Simulation summary

Within ωB97M-V/SMD//B3LYP-D4 with no outer waters, the dication [Ru(NH2OH)(OH)(H2O)4]²⁺ in water (octahedral, doublet, ligand bound by 1 amine N, protonated at O on N; ligand, in any protonation state: hydroxylamine) is found to have a Wiberg bond index (WBI) for Ru–N(amine) of 0.47, a Wiberg index for the ruthenium–hydroxide bond of 0.79, a minimum ruthenium–water Wiberg bond index of 0.27 and a max Wiberg BO for Ru–aqua bonds of 0.37.